Calculated properties

crystal	space group	case	theory	remark	result
amorphous Al2O3 on amorphous InGaZn4O7	-	model's 2 O atoms bonded to two Al in the amorphous Al2O3 in a stack	PBEsol on HSE06 geometries	atoms' shifts narrowly missed their lab check; one small model of the interface	average O 1s binding-energy shift in the initial-state approximation, referenced to the mean of the oxygen atoms inside the amorphous Al₂O₃ -0.66 eV; lowest initial-state O 1s BE shift with respect to the average line position inside the a-Al₂O₃ -1.27 eV; max. initial-state O 1s BE shift (vs. mean BE inside the a-Al₂O₃) -0.06 eV
a-InGaO (In:Ga = 1:2)	-	Ga atom (bonded to 5 O; 2.39 Å from the defect) at interstitial H (charge +1; as a hydroxyl; nearest metals Ga at 2.4 Å, In at 2.6 Å, In at 2.7 Å, In at 2.9 Å and Ga at 3.1 Å)	LAK on r2SCAN geometries	such values missed their lab check; a learned potential made the glass	quadrupole interaction constant C_Q of the ⁷¹Ga nucleus -15.8 MHz
surface step H₂* + Br* → HBr* + H* over Hf/N-terminated HfN(100)	-	-	harmonic transition-state theory on r2SCAN+rVV10//rev-vdW-DF2	the same calculation in rev-vdW-DF2 missed its lab check on barriers; a lower path, on which other bonds change too, may exist; freeing the products takes more than this barrier; the path's real top is probably higher; probably too high; only an estimate, as no saddle converged; a reactant or product has no intact minimum	log10 of the forward rate constant in s⁻¹ at 200 °C, per site at unit coverages -8.5; log10 of the forward rate constant in s⁻¹ at 300 °C, per site at unit coverages -4.8; log10 of the forward rate constant in s⁻¹ at 400 °C, per site at unit coverages -2.2
second intermediate in the aqueous cleavage of the Si-C bond of Si(OH)3-CH3 (a cluster model of a low-k organosilicate) by acid hydrolysis with H3O⁺	-	1 further explicit water, etchant at 1 mol/L, dissociative path; at this point: with the bond broken and nothing in its place	ωB97M-V/SMD//B3LYP-D4	-	Si-C Wiberg bond order (bond to the leaving group) 0.03; IAO atomic charge at the Si centre 1.97 e; IAO partial charge of the leaving carbon atom -0.67 e
a-InZnO (In:Zn = 2:1)	-	O atom (bonded to 3 In and 1 Zn; 2.92 Å from the defect) at an O vacancy (charge +2; the missing O was bonded to 4 In; nearest metals In at 2.3 Å, In at 2.4 Å, In at 2.5 Å, In at 2.8 Å and Zn at 3.4 Å)	r²SCAN	such values missed their lab check; a learned potential made the glass; the sign means little, as η is near 1	C_Q(¹⁷O) 3.11 MHz; electric-field-gradient (EFG) asymmetry η 0.99
an extra B atom in amorphous Ti60Ni40	-	mean over cells, without zero-point energy	PBEsol on rescaled r2SCAN geometries	not checked against measurements; the chain of hops may not join up in DFT; a learned potential made the glass	activation energy for B permeation per atom, with respect to α-rhombohedral B 0.33 eV
zinc-blende GaAs	F-43m	Be on Ga's site next to a vacancy of As, net spin 1 μB at charge -1 and 0 μB at charge -2	DD-r2SCAN	one charge is never the lowest (negative U); the pair isn't bound at some charges; such values missed their lab check	reorganisation energy λ for q = -1, starting at the q = -2 equilibrium geometry 0.41 eV; reorganisation energy λ for q = -2, starting at the q = -1 equilibrium geometry 0.52 eV
N vacancy near the interface of a SiO₂ layer on the polar faces of GaN	-	depth 5.9 Å in GaN, interface 2 = N-polar (0001̄) GaN meeting SiO₂, 4 Ga nearest neighbours	HISS	one site in one model; a metastable level in HSE06; the same calculation in HSE06 missed its lab check	(+2/+1) charge transition level above the VBM of GaN 0.83 eV
reaction of the F⁻ anion with the silicon nitride model compound Si(OH)₃-NHSiH₃ to break the Si–N bond under aqueous conditions	-	2 extra explicit H2O, [etchant] = 1 M, associative pathway	DLPNO-CCSD(T)/CBS//B3LYP-D4 plus ωB97M-V/SMD solvation	this method missed its lab check; the change with temperature is unreliable; ωB97M-V's Si-N barriers are far below those from measured etch rates	log10 of the per-bond transition state theory rate in s⁻¹ at 80 °C in 1 M etchant 3.6
amorphous In-Ga oxide (In:Ga = 1:5)	-	O atom (bonded to 3 Ga; 3.56 Å from the defect) at an O vacancy holding two H (charge 0; as two H on metals; the missing O was bonded to 1 In and 2 Ga; nearest metals Ga at 2.0 Å, In at 2.0 Å, Ga at 2.4 Å, Ga at 3.0 Å and Ga at 3.2 Å)	r²SCAN	not checked against measurements; a learned potential made the glass; with the core hole its sign may differ	ΔE_B(O 1s, initial state) with respect to the pristine-film O average -0.04 eV; initial-state contribution to the O 1s binding energy shift, referenced to the same atom with no defect present 0.09 eV
polar orthorhombic (Pca21) Hf0.5Zr0.5O2 with Lu on 6.25% of the cation sites and compensating vacancies on 1.56% of the O sites	-	(001) film at +2% biaxial strain, one quasi-random Hf15Zr15Lu2O63 cell, uniform polarization reversal with the polar and spacer layers swapping roles	r2SCAN+rVV10	not checked against measurements	energy difference between the reversed and initial states at fixed dopant positions 6.9 meV per formula unit; ferroelectric polarization P_s along c, half of the total reversal 2P_s 42.2 μC/cm²
pristine m-ZrO₂(1̄11) surface	-	band of the skeletal bend at N bonded to two C and two Zr (mixed with the rock of CH3 bonded to N; the higher in wavenumber of 2 such; one mode per cell) at the reacting site after the step SiMe3(NMe2) → SiMe3* + NMe2*, slab model with a cell area of 1.3 nm²	GGA-PBEsol	not checked against measurements; the product may have lower forms	IR intensity per cell with the field normal to the surface 2.2 km/mol
IGZO	R3m	point defect Ba_{Zn}	HSE	-	ZPL (e⁻ capture at q = +1) 2.90 eV; relaxation energy E_rel (electron capture, initial charge +1) 1.01 eV; average phonon energy for electron capture in charge state +1 44 meV; lower bound on the electron–phonon coupling strength (Huang–Rhys S) for electron capture at defect charge +1 23.1; classical NMP barrier (e⁻ capture, initial charge state +1) 0.88 eV; PL peak position for radiative electron capture by the +1 charge state 1.89 eV
the reaction N2O* → NO* + N* on Ir(111) precovered with 7.8 Cl per nm²	-	1.03 nm² cell	harmonic transition-state theory on r2SCAN+rVV10//rev-vdW-DF2	the same calculation in rev-vdW-DF2 missed its lab check on clean surfaces' barriers; the search may have missed a lower arrangement of the layer; an earlier saddle may be higher	base-10 logarithm of the forward reaction rate constant in s⁻¹ at 200 °C -0.6; base-10 logarithm of the forward reaction rate constant in s⁻¹ at 300 °C 1.3; base-10 logarithm of the forward reaction rate constant in s⁻¹ at 400 °C 2.6; log10 of the reactive sticking probability at 300 °C, assuming no blocking by the layer -11.2
reaction Rh(MeCp)(chd)* + O* → Rh(cyclo[C(CH2)CHCHCHCH])(chd)* + OH* on Rh(100)	-	chd: 1,3-cyclohexadiene	r2SCAN+rVV10//rev-vdW-DF2	this method puts whole depositions too far uphill; an adsorbed state has a lower form, perhaps behind a barrier; an adsorbate's ring lies on the surface, and has nearly left its metal	reaction energy at infinite separation of the adsorbed species -3.45 eV
interstitial H near the Ge(001)/GeO₂ interface	-	interface 2, depth 0.3 Å (a-GeO₂), coordinated by 1 O at charge +1 and by 1 Ge at charge -1, E_F = Ge VBM, H₂ reference molecules	HSE	one site in one model; not checked against measurements	defect formation energy in charge state +1 -0.40 eV
boron nitride	F4̄3m	(Hᵢ + Si_{B}) complex, charge 0, C3v symmetry, local vibrational mode: the highest of 2, mainly a stretch of Si-H	HSE06 at r2SCAN's lattice	-	ω_harm 2715 cm^-1
the transition state of the gas-phase ligand exchange TaH3(CH3O)2 + SiH4 → TaH4(CH3O) + SiH3OCH3	-	singlet path	ωB97X-D3(BJ)	-	breaking Ta–O bond length 2.05 Å; Ta-O Mayer bond order (breaking bond) 0.60; breaking Si–H bond length 1.65 Å; Si-H Mayer bond order (breaking bond) 0.55; r_Ta–H (forming bond) 1.93 Å; forming-bond Ta-H Mayer BO 0.36
a-InZnO (In:Zn = 1:2)	-	nearest metal to an H on metal at an O vacancy holding two H (charge 0)	r²SCAN	such values missed their lab check; a learned potential made the glass; some sites include a lasting rearrangement of the glass	mean absolute ⁶⁷Zn quadrupolar coupling constant C_Q over 13 sites where that atom is Zn 18.0 MHz; minimum magnitude of the ⁶⁷Zn quadrupolar coupling constant C_Q over 13 sites where that atom is Zn 8.2 MHz; maximum magnitude of the ⁶⁷Zn quadrupolar coupling constant C_Q over 13 sites where that atom is Zn 29.1 MHz; spread (1 s.d.) in the absolute value of the nuclear quadrupole coupling constant C_Q of ⁶⁷Zn among 13 sites where the atom is zinc 5.5 MHz; ⟨abs(C_Q)⟩ of ⁶⁷Zn over 9 sites bonded to 3 O and 1 H 18.7 MHz; ⟨abs(C_Q)⟩ of ⁶⁷Zn over 3 sites bonded to 4 O and 1 H 16.6 MHz
Hf₀.₅Zr₀.₅O₂:Sr (Pca2₁, 3.12% cation-site substitution, 1.56% of O sites vacant for charge balance)	-	Zr₁₆Hf₁₅SrO₆₃ SQS supercell, one configuration, matched to the polar phase's (111) plane at +2% biaxial strain, own lowest-energy orientation	r2SCAN+rVV10	not checked against measurements	pseudocubic short-axis length 5.089 Å; length of the middle pseudocubic axis 5.119 Å; longest pseudocubic axis 5.305 Å
wurtzite AlN	P63mc	B on Al's site next to a vacancy of Al, charge -1, spin 1, about C1 symmetry, nucleus: Al with 4 N at 1.87 to 1.95 Å, 1.95 Å from the atom with the most spin	HSE	the sign means little, as η is near 1	e²qQ/h of ²⁷Al 5.93 MHz; EFG asymmetry (V_xx − V_yy)/V_zz 0.93
dangling bond on an O atom bonded to two Al, near the interface between amorphous Al₂O₃ and 1L MoS₂	-	1.6 Å into the amorphous Al2O3 from interface 1, total charge 0, reaction: O-H + H′2 → O-H′ + HH′	RPBE	one path at one site in one model; an end point may not be fully relaxed; the path dips below its start; not checked against measurements	initial state (IS) energy with the noninteracting neutral passivated defect and H₂ gas molecule as the reference 0.23 eV
interstitial O near the interface of Al2O3 on cation-terminated In0.5Ga0.5As(001)	-	0.7 Å into the In0.5Ga0.5As from interface 2, the lower cation-terminated (001) face of In0.5Ga0.5As against Al2O3, bonded to 1 Al + 1 Ga + 1 In at charge 0, bonded to 1 Al + 1 Ga at charge -2	HSE	one site in one model; the defect moves or rebonds away from this site	net spin polarization N↑ − N↓ in charge state -2 0.00 Bohr magnetons; distance from the O atom to its nearest bonded neighbor, Al, in the -2 charge state 1.711 Å; IAO atomic charge of O for the defect in charge state -2 -0.87 e
atomic Si adsorbed on Si-terminated NiSi2(111) precovered with 5.2 CH3 per nm²	-	1.15 nm² cell	rev-vdW-DF2	-	smallest bond length between Si of the adsorbate and Ni of the surface 2.42 Å; minimum Si(ads)-Si(surf) bond distance 2.53 Å